Formula	Space group	Theory	Valence spin splitting [meV]	Valence spin splitting coefficient α [eV Å]	Conduction spin splitting [meV]	Conduction spin splitting coefficient α [eV Å]
FrAgMgS2	Cmme	r²SCAN with spin–orbit coupling	0.00	0.00	0.00	0.00
Ba5Ge2N6	C2/c	r²SCAN with spin–orbit coupling	0.00	0.00	0.00	0.00